Calculated properties

| Formula | Space group | Functional | Remark | Result |
|---|---|---|---|---|
| TaRh₄Al₅ | P4/mmm | PBEsol | without LO-TO splitting | top zone-centre optical mode 404 1/cm |
| ordered Ta₀.₂Nb₀.₈ | R3̄m | HSE06 | - | calculated VBM–CBM gap 0.00 eV |